Computed values

| Crystal | Case | Method | Remark | Maximum total electron-impact ionization cross section [Å²] | Electron energy at the peak of the ionisation cross section [eV] |
|---|---|---|---|---|---|
| gaseous CF2BrCF2Br | name: 1,2-dibromotetrafluoroethane | binary-encounter-Bethe (BEB) theory on Hartree-Fock orbitals with an ωB97M-V threshold | not checked against measurements | 13.0 | 90 |
| gaseous AlCpCl | name: chloro(cyclopentadienyl)aluminium | binary-encounter-Bethe (BEB) theory on Hartree-Fock orbitals with an ωB97M-V threshold | not checked against measurements | 16.7 | 68 |
| gaseous AlMe3(py) | name: trimethyl(pyridine)aluminium | binary-encounter-Bethe (BEB) theory on Hartree-Fock orbitals with an ωB97M-V threshold | not checked against measurements | 24.0 | 72 |
| gaseous SiH2(py) | name: dihydrido(pyridine)silicon | binary-encounter-Bethe (BEB) theory on Hartree-Fock orbitals with an ωB97M-V threshold | not checked against measurements | 16.5 | 66 |
| gaseous YCl2(NEtMe) | name: dichloro(ethylmethylamido)yttrium | binary-encounter-Bethe (BEB) theory on Hartree-Fock orbitals with an ωB97M-V threshold | not checked against measurements; Hartree-Fock's electronic state may differ from DFT's | 20.4 | 73 |
| gaseous SnMe(NH2)3 | name: triamido(methyl)tin | binary-encounter-Bethe (BEB) theory on Hartree-Fock orbitals with an ωB97M-V threshold | not checked against measurements | 14.3 | 74 |
| gaseous BMe(OMe) | name: methoxo(methyl)boron | binary-encounter-Bethe (BEB) theory on Hartree-Fock orbitals with an ωB97M-V threshold | not checked against measurements | 9.08 | 78 |
| gaseous Ru(CO)3(tBu-dad) | name: tricarbonyl(1,4-di-tert-butyl-1,4-diazabutadiene)ruthenium | binary-encounter-Bethe (BEB) theory on Hartree-Fock orbitals with an ωB97M-V threshold | not checked against measurements; Hartree-Fock's electronic state may differ from DFT's | 40.3 | 82 |
| gaseous InMe2(nBu) | name: butyldimethylindium | binary-encounter-Bethe (BEB) theory on Hartree-Fock orbitals with an ωB97M-V threshold | not checked against measurements | 21.0 | 74 |
| gaseous ZnCpEt | name: (cyclopentadienyl)(ethyl)zinc | binary-encounter-Bethe (BEB) theory on Hartree-Fock orbitals with an ωB97M-V threshold | not checked against measurements | 18.9 | 76 |
| gaseous Ta(NEt2)3 | name: tris(diethylamido)tantalum | binary-encounter-Bethe (BEB) theory on Hartree-Fock orbitals with an ωB97M-V threshold | not checked against measurements; Hartree-Fock's electronic state may differ from DFT's | 45.2 | 72 |
| gaseous AlMe(PH3) | name: methyl(phosphine)aluminium | binary-encounter-Bethe (BEB) theory on Hartree-Fock orbitals with an ωB97M-V threshold | not checked against measurements | 12.2 | 56 |
| gaseous GaH3(NH3) | name: amminetrihydridogallium | binary-encounter-Bethe (BEB) theory on Hartree-Fock orbitals with an ωB97M-V threshold | not checked against measurements | 7.52 | 70 |
| gaseous WO2(NMe2)2 | name: bis(dimethylamido)dioxotungsten | binary-encounter-Bethe (BEB) theory on Hartree-Fock orbitals with an ωB97M-V threshold | not checked against measurements; Hartree-Fock's electronic state may differ from DFT's | 20.9 | 84 |
| gaseous Mo(NtBu)2H | name: bis(tert-butylimido)hydridomolybdenum | binary-encounter-Bethe (BEB) theory on Hartree-Fock orbitals with an ωB97M-V threshold | not checked against measurements; Hartree-Fock's electronic state may differ from DFT's | 29.4 | 76 |
| gaseous In(OSiH3) | name: (siloxo)indium | binary-encounter-Bethe (BEB) theory on Hartree-Fock orbitals with an ωB97M-V threshold | not checked against measurements | 9.44 | 74 |
| gaseous InCl2I | name: dichloroiodoindium | binary-encounter-Bethe (BEB) theory on Hartree-Fock orbitals with an ωB97M-V threshold | not checked against measurements | 14.3 | 67 |
| gaseous ZnMe(NiPr2) | name: (diisopropylamido)(methyl)zinc | binary-encounter-Bethe (BEB) theory on Hartree-Fock orbitals with an ωB97M-V threshold | not checked against measurements | 23.8 | 77 |
| gaseous AlCl3(NH3) | name: amminetrichloroaluminium | binary-encounter-Bethe (BEB) theory on Hartree-Fock orbitals with an ωB97M-V threshold | not checked against measurements | 14.6 | 70 |
| gaseous GeCl3(dmae) | name: trichloro(2-dimethylaminoethoxy)germane | binary-encounter-Bethe (BEB) theory on Hartree-Fock orbitals with an ωB97M-V threshold | not checked against measurements | 24.7 | 77 |
| gaseous CuCl(NH3) | name: amminechlorocopper | binary-encounter-Bethe (BEB) theory on Hartree-Fock orbitals with an ωB97M-V threshold | not checked against measurements; its ionization threshold is unsure; Hartree-Fock's electronic state may differ from DFT's | 9.65 | 85 |
| gaseous VOF3 | name: trifluorooxovanadium | binary-encounter-Bethe (BEB) theory on Hartree-Fock orbitals with an ωB97M-V threshold | not checked against measurements; Hartree-Fock's electronic state may differ from DFT's | 6.65 | 122 |
| gaseous ClOF | name: fluorooxochlorine | binary-encounter-Bethe (BEB) theory on Hartree-Fock orbitals with an ωB97M-V threshold | not checked against measurements | 5.06 | 101 |
| gaseous W(C2Me2)(CO)4 | name: (2-butyne)tetracarbonyltungsten | binary-encounter-Bethe (BEB) theory on Hartree-Fock orbitals with an ωB97M-V threshold | not checked against measurements; Hartree-Fock's electronic state may differ from DFT's | 24.4 | 82 |
| gaseous AlCl2(StBu) | name: (tert-butanethiolato)dichloroaluminium | binary-encounter-Bethe (BEB) theory on Hartree-Fock orbitals with an ωB97M-V threshold | not checked against measurements | 22.1 | 70 |
| gaseous RuCp(dmpd) | name: (cyclopentadienyl)(2,4-dimethylpentadienyl)ruthenium | binary-encounter-Bethe (BEB) theory on Hartree-Fock orbitals with an ωB97M-V threshold | not checked against measurements; Hartree-Fock's electronic state may differ from DFT's | 33.4 | 74 |
| gaseous FeI2(CO)2 | name: dicarbonyldiiodoiron | binary-encounter-Bethe (BEB) theory on Hartree-Fock orbitals with an ωB97M-V threshold | not checked against measurements; its ionization threshold is unsure; Hartree-Fock's electronic state may differ from DFT's; a ground state's spin is unsure | 17.8 | 66 |
| gaseous GaCl2Br | name: bromodichlorogallium | binary-encounter-Bethe (BEB) theory on Hartree-Fock orbitals with an ωB97M-V threshold | not checked against measurements | 12.1 | 70 |
| gaseous MoCl5 | name: molybdenum pentachloride | binary-encounter-Bethe (BEB) theory on Hartree-Fock orbitals with an ωB97M-V threshold | not checked against measurements; its ionization threshold is unsure; Hartree-Fock's electronic state may differ from DFT's | 18.4 | 74 |
| gaseous Mo(CO)3(PMe3) | name: tricarbonyl(trimethylphosphine)molybdenum | binary-encounter-Bethe (BEB) theory on Hartree-Fock orbitals with an ωB97M-V threshold | not checked against measurements; Hartree-Fock's electronic state may differ from DFT's | 25.7 | 78 |
| gaseous NbCl4 | name: niobium tetrachloride | binary-encounter-Bethe (BEB) theory on Hartree-Fock orbitals with an ωB97M-V threshold | not checked against measurements; Hartree-Fock's electronic state may differ from DFT's | 15.5 | 73 |
| gaseous IrOCl | name: chlorooxoiridium | binary-encounter-Bethe (BEB) theory on Hartree-Fock orbitals with an ωB97M-V threshold | not checked against measurements; Hartree-Fock's electronic state may differ from DFT's | 8.83 | 83 |